Simulation summary

Calculations on a surface Zn atom (bonded to 3 O, and to N of the adsorbate; 1.0 Å below the adsorbate-free surface's top heavy atom) beside the adsorbed product of the step O-H* + Ta(NMe2)5 → O-Ta(NMe2)4* + HNMe2 on hydroxylated w-ZnO(0001) with a bridging OH coverage of 5.6 nm⁻² (areal coverage of 0.92 per square nanometer) with r2SCAN ΔSCF on r2SCAN+rVV10 geometries (remark: its lab check passed, but had no case like this; the slab has an unscreened polarization field; the slab's own field lowers the top's lines by roughly 0.2 eV against the substrate's; the product may have lower forms) yield a ΔBE(Zn 2p3/2) vs. the substrate peak of 0.01 eV and an initial-state contribution to the Zn 2p3/2 core-level shift relative to the substrate peak of 0.01 eV.